Computed values

According to PET-MAD-S 1.6 (machine-learned potential), Sn2Ge3S2Se3 [R3m] has a lowest ω_opt(Γ) (< 0 if imaginary) of 34.12 cm^-1.
At the DFT-PBEsol level, GaNi4Lu [F-43m] (remark: without LO-TO splitting) shows a top zone-centre optical mode of 361 cm^-1.
At the DFT-r2SCAN level, KGeTaO5 [C2/c] shows a mean distance between the potassium site and the 7 closest atoms of 2.655 angstrom.
According to DFT-r2SCAN, InAsS [P21/m] has a shortest S nearest-neighbour distance of 2.543 angstrom and a longest S–neighbour distance in the first coordination sphere of 2.856 angstrom.